Computed values

The etch step (*O)3Si(CH3) + H2O(g) → (*O)3Si(OH) + CH4(g) (H2O replacing CH3) on a-SiO<sub>2</sub> with a surface Si-CH<sub>3</sub> concentration of 4.1 × 10¹⁴ cm⁻² (at the Si atom initially coordinated to three O at 1.62, 1.64 and 1.67 Å and one C at 1.85 Å, breaking the 1.85 Å bond, 1.45 nm² supercell) was studied in transition-state theory on HSE06-D3(BJ)//r2SCAN+rVV10 with a ωB97M-V cluster correction (remark: r2SCAN+rVV10 missed its lab check on barriers; may include the release of crowding strain; one patch of a glass that a learned potential made; one site of one small amorphous model), where its log10(r/s⁻¹) for barrier crossing per vacant site from the gas at 1 Torr and 25 °C equals -29.3, its log10(r/s⁻¹) for barrier crossing per vacant site from the gas at 1 Torr and 250 °C equals -15.9, its log10(r/s⁻¹) for barrier crossing per vacant site from the gas at 1 Torr and 600 °C equals -8.6, its log10(k/s⁻¹) for barrier crossing from the adsorbed state at 25 °C equals -24.9, its log10(k/s⁻¹) for barrier crossing from the adsorbed state at 250 °C equals -9.6 and its log10(k/s⁻¹) for barrier crossing from the adsorbed state at 600 °C equals -1.4.